Calculated properties

DFT (r2SCAN) predicts that interstitial F in ferroelectric LiNbO3 (R3c) (remark: the guest may have taken a host atom's site; this charge state isn't settled) has a nearest-neighbour F–Nb distance, charge state +3 of 2.10 Å, a nearest-neighbour F–Li distance, charge state +2 of 2.09 Å and a nearest-neighbour F–Li distance, charge state +1 of 2.05 Å.